{"formula": "non-crystalline Ga-Zn oxide of metal composition Ga:Zn = 1:1", "case": "Ga atom (neighbours O at 1.82, 1.83 and 1.85 Å; nearest metal Zn at 3.14 Å; 1.9 Å from the defect) at an O vacancy (charge +1; the missing O was bonded to 2 Ga and 1 Zn; nearest metals Ga at 1.8 Å, Ga at 1.9 Å, Zn at 2.6 Å, Ga at 3.5 Å and Ga at 3.8 Å)", "xc": "HSE06 on r2SCAN geometries", "remark": "not checked against measurements; a learned potential made the glass; this method's Ga and In couplings were 30 to 70% too small in two measured radicals; the isotropic part lacks core polarization; this form is never the stable one in HSE06", "isotropic average Tr(A)/3 of the ⁶⁹Ga hyperfine tensor [MHz]": 661, "smallest-magnitude principal value of the ⁶⁹Ga hyperfine tensor [MHz]": 616, "intermediate-magnitude principal component of the gallium-69 hyperfine interaction [MHz]": 619, "largest-magnitude principal value of the ⁶⁹Ga hyperfine tensor [MHz]": 749}
{"formula": "4H-carborundum", "case": "Cl_C–V_Si pair, 4H polytype, charge 0, spin 1/2, on the hexagonal site of C and the quasi-cubic site of Si, about C1 symmetry, nucleus: Cl with 3 Si at 2.26 to 2.28 Å, part of the defect, 3.02 Å from the atom with the most spin", "xc": "HSE06", "remark": "the isotropic part lacks core polarization; in a test radical the isotropic part was over 25% off the all-electron value", "Fermi contact term for ³⁵Cl [MHz]": -4.64, "anisotropic ³⁵Cl hyperfine parameter b (A∥ = a + 2b) [MHz]": 0.78}
{"formula": "LaAuSn", "sg": "P63mc", "case": "r2SCAN structure", "xc": "LAK + Boltzmann transport with a constant mean free path", "remark": "not checked against measurements; its Fermi surface is small, so slight doping could change this greatly", "relative resistivity change in a transverse magnetic field (orbital effect, averaged over three axes, B times mean free path of 100 T nm) [%]": 2.0, "relative resistivity change in a transverse magnetic field (orbital effect, averaged over three axes, B times mean free path of 1000 T nm) [%]": 97, "ordinary (orbital) longitudinal magnetoresistance averaged over three axes at a field–mean-free-path product of 100 T nm [%]": 0.37, "ordinary (orbital) longitudinal magnetoresistance averaged over three axes at a field–mean-free-path product of 1000 T nm [%]": 8.1}
{"formula": "monoclinic P21/c Hf0.5Zr0.5O2 with 6.25% cation-site Ho doping and 1.56% of O sites vacant for charge compensation", "case": "zero stress, one Hf15Zr15Ho2O63 special quasirandom structure (SQS)", "xc": "r2SCAN+rVV10", "monoclinic β angle [deg]": 99.2, "V per cation [Å3]": 35.12}
{"formula": "gaseous W(NtBu)2(OiPr)2", "xc": "PBE0-D3(BJ)", "μ [D]": 0.96, "highest occupied molecular orbital (HOMO) energy [eV]": -6.36, "calculated E_gap (HOMO-LUMO) [eV]": 6.08, "zero-point vibrational energy (ZPVE) [kJ/mol]": 1180.4, "S⦵(298 K) [J/(mol K)]": 722, "strongest infrared absorption peak, harmonic wavenumber [1/cm]": 1022}
{"formula": "gas-phase RhCl(CO)2···BH3 adduct formed prior to ligand exchange to RhH(CO)2 and BH2Cl", "case": "total electron spin 0", "xc": "PW6B95-D3(BJ)//ωB97X-D3(BJ)", "remark": "not checked against measurements", "enthalpy relative to the separated reactants at 298 K [kJ/mol]": -92.3}
{"formula": "bare (001)-oriented C54 TiSi2 compared to amorphous HfO2 having 6.7 OH sites per square nanometer", "case": "initial uptake of tetrakis(dimethylamido)hafnium after the inhibitor bis(dimethylamino)dimethylsilane (100 Pa; a layer with a one-molecule gap in each cell wherever it stays), precursor pressure of 10 Pa", "xc": "transition-state theory on r2SCAN+rVV10 (no better than guessing on published processes)", "remark": "this method missed its lab check on sticking probabilities; first steps on ideal surfaces, not a film's selectivity; one patch of a glass that a learned potential made; the slab has a lower form; this approach missed its lab check on selectivity; uptake on HfO2 may be too high; uptake on TiSi2(001) may be too high", "log₁₀(r(TiSi2(001))/r(HfO2)), T = 150 °C": 0.0, "log₁₀(r(TiSi2(001))/r(HfO2)), T = 250 °C": 0.0, "log₁₀(r(TiSi2(001))/r(HfO2)), T = 350 °C": 0.0}
{"formula": "Si vacancy on Si-terminated A15 Mo3Si(210)", "case": "most stable termination, unreconstructed", "xc": "RPBE", "remark": "the same calculation in r2SCAN missed its lab check on pure metals' adatoms; this ideal face wouldn't be stable in equilibrium", "hopping barrier along [001] [eV]": 2.18, "E_f + Em, diffusion ∥ [001], stoichiometric, 300 °C [eV]": 4.01}
{"formula": "the reaction Ir(EtCp)(cod)(g) + 67/4 O2(g) → Ir(s) + 15 CO2(g) + 7 H2(g) + 7/2 H2O(g)", "case": "cod: 1,5-cyclooctadiene", "xc": "CCSD(T) with measured sublimation enthalpies", "ΔH_298K for the reaction [eV]": -71.72}
{"formula": "phosphorus-doped oxide (PSG) with 1 P per 8 Si (Si32P4O74 cell)", "case": "one NO molecule, energetically preferred site in one glass model, centered 2.73 Å from the nearest atom of the unperturbed network, closest approach N–O at 2.63 Å", "xc": "rev-vdW-DF2 on r2SCAN+rVV10 geometries", "remark": "not checked against measurements; the glass is a bond-switching model; the search can miss sites where the gas takes an electron or reacts", "energy of solution from the gas phase (negative if energetically favourable) [eV]": -0.24}
{"formula": "free sheet of graphene", "case": "etch step ClF3(g) → ClF2 (near the surface, with no covalent bond to it) + F (on 1 C), where the ClF2 is held as an anion (ClF3 breaking its Cl-F bond), 1.30 nm² cell", "xc": "r2SCAN+rVV10", "remark": "not checked against measurements", "reaction energy from the separated reactants to the product [eV]": -0.61}
{"formula": "Er-doped rutile TiO2 with 2 Er replacing Ti and 1 O vacancy per 16 formula units", "case": "lowest-energy configuration found, relaxed to zero stress, space group P1, parent rutile axes with a ≤ b", "xc": "r2SCAN+rVV10", "remark": "not checked against measurements; the rutile cell can't hold a distortion that may lower it", "lattice constant a [Å]": 4.628, "cell length b [Å]": 4.650, "c [Å]": 3.038, "V/Z [Å3]": 32.65, "largest departure of a unit-cell angle from 90° [deg]": 2.7}
{"formula": "loss of H⁺ from [Zn(C2H3N3)(H2O)5]²⁺ to form [Zn(C2H2N3)(H2O)5]⁺ in aqueous solution", "case": "ligand, in any protonation state: 1,2,4-triazole", "xc": "r2SCAN-D4/SMD//B3LYP-D4 with no outer waters and a literature proton hydration energy", "remark": "the same calculation in ωB97M-V/SMD missed its lab check; the method's mean absolute error on like measurements is 4.0 log units", "acid dissociation exponent at 25 °C": 7.1}
{"formula": "pseudomorphic zinc on vanadium (110)", "xc": "PBEsol", "remark": "the same calculation in r2SCAN+rVV10 missed its lab check on wetting", "energy change per atom on transferring metal from its unstrained bulk to monolayer 1 (negative when it wets) [eV]": -0.62, "per-atom energy of added monolayer 2 with the unstrained bulk metal as zero [eV]": -0.10, "per-atom energy of added monolayer 3 with the unstrained bulk metal as zero [eV]": 0.01, "γ(1 ML/substrate) − γ(bare substrate), with μ_metal = E_bulk [J/m^2]": -1.61, "cohesive energy per atom of the first monolayer on the substrate, including film–substrate bonding, vs. free atoms (positive = bound) [eV]": 2.20, "energy per atom to bury the first monolayer beneath the top substrate layer [eV]": 0.96}
{"formula": "gas-phase ion-pair formation e⁻ + Ru(EtCp)Et(CO) → Ru(EtCp)(CO)⁺ + C2H5⁻ + e⁻", "xc": "ωB97M-V//ωB97X-D3(BJ)", "remark": "not checked against measurements", "reaction threshold energy from thermochemistry at 0 K [eV]": 9.40}
{"formula": "monoclinic hafnium dioxide", "sg": "P2_1/c", "case": "Co_i defect, total spin moment of 2 μB in the +1 charge state and 1 μB in the 0 charge state, with a metastable structure in the 0 charge state", "xc": "HSE06", "remark": "the host also self-traps holes; such energies were too low in their lab check", "vertical photoluminescence energy for hole capture at charge 0 [eV]": 3.73}
{"formula": "antiparallel bilayer of WSi2N4 on MoSi2N4 in AbBcBbA CbBaBbC stacking", "case": "atomic planes listed from the bottom, A/B/C for anions, layers strained to share one in-plane unit cell", "xc": "rev-vdW-DF2 with spin-orbit coupling", "remark": "not checked against measurements", "calculated band gap Eg [eV]": 1.53}
{"formula": "neutral He atom interacting with a neutral Ne atom in vacuum", "case": "lowest state identified, atoms colliding head-on, vs. initial relative kinetic energy", "xc": "scalar-relativistic CCSD(T)", "remark": "the same calculation in r2SCAN missed its lab check on noble gases' repulsion below 80 eV", "distance of closest approach at 1000 eV [Å]": 0.139, "distance of closest approach at 3000 eV [Å]": 0.0653}
{"formula": "rutile SnO2", "sg": "P42/mnm", "case": "interstitial H, charge +1, no free-carrier scattering, 1e20 defects/cm³, averaged over directions", "xc": "PBEsol (partly with r2SCAN force constants) + T-matrix and Boltzmann transport", "remark": "the same calculation in r2SCAN missed its lab check on dopants that give free carriers; the defect's scattering is probably a little low", "LTC at 300 K with a 20 nm boundary MFP [W/m·K]": 10.1, "LTC at 300 K with a 100 nm boundary MFP [W/m·K]": 18.2, "LTC at 300 K with a 1000 nm boundary MFP [W/m·K]": 27.6}
{"formula": "LuNiGa4", "sg": "Cmcm", "case": "r2SCAN structure, axes a < c < b", "xc": "HSE06", "ballistic conductance per unit area across the (111) plane [×10¹⁵ S/m²]": 0.538}
{"formula": "ZnO", "sg": "P63mc", "case": "wurtzite structure, in tension along [0001], other stresses relaxed", "xc": "RPBE", "σ_true (tension, ε = 1%) [GPa]": 1.41, "σ_true (tension, ε = 2.5%) [GPa]": 3.66, "σ_true (tension, ε = 5%) [GPa]": 7.55, "σ_true (tension, ε = 7.5%) [GPa]": 11.5, "σ_true (tension, ε = 10%) [GPa]": 15.1, "σ_true (tension, ε = 12.5%) [GPa]": 17.3}
{"formula": "V_O with added H near the a-Al2O3/a-InGaZnO4 interface", "case": "2.0 Å deep in a-Al2O3, measured from interface 1", "xc": "HSE06", "remark": "one site in one model; one charge is only metastable; the passivant doesn't stay bonded at the defect; includes a wider rearrangement of the stack; its depth differs with its charge; this method missed its lab check", "Fermi level above the amorphous InGaZnO4 VBM at which charge states +3 and +2 have equal formation energy [eV]": 4.72, "Fermi level above the amorphous InGaZnO4 VBM at which charge states +3 and +1 have equal formation energy [eV]": 3.30}
{"formula": "amorphous Al2O3 film surface with an areal OH density of 7.2/nm²", "case": "reaction [C6H5O]* + MoCl5 → Cl* + [C6H5O]MoCl4 at a full inhibitor layer of phenol (bound by phenol + OH* → C6H5O* + H2O; 3.6 per nm²), less one molecule per cell,, lateral cell area 1.11 nm², under 10 Pa of gas", "xc": "transition-state theory on optB88-vdW//r2SCAN+rVV10", "remark": "not checked against measurements; from a constrained structure, not a true saddle; one patch of a glass that a learned potential made; the products lie above the transition state; the slab has a lower form; with estimated vibrations", "Arrhenius parameter Ea for the rate constant from the adsorbed state at 400 °C [eV]": 0.95, "log10(k/s⁻¹) from the adsorbed state at 400 °C": 6.1, "log10 of the probability of reaction per gas-surface collision at 400 °C": -1.2}
{"formula": "MoCl5* + Si* → MoCl4* + SiCl* step on the (321) surface of Mo", "xc": "harmonic transition-state theory on r2SCAN+rVV10//rev-vdW-DF2", "remark": "the same calculation in rev-vdW-DF2 missed its lab check on barriers; the barrier may be far too high, as the path may not begin at the reactant's lowest pose; only an estimate, as no saddle converged", "common logarithm of the rate constant of the forward reaction in s⁻¹ per site, at 200 °C and unit coverages": -11.4, "common logarithm of the rate constant of the forward reaction in s⁻¹ per site, at 300 °C and unit coverages": -7.1, "common logarithm of the rate constant of the forward reaction in s⁻¹ per site, at 400 °C and unit coverages": -4.0, "log10 of the reverse rate constant in s⁻¹ at 300 °C, per site at unit coverages": -6.0}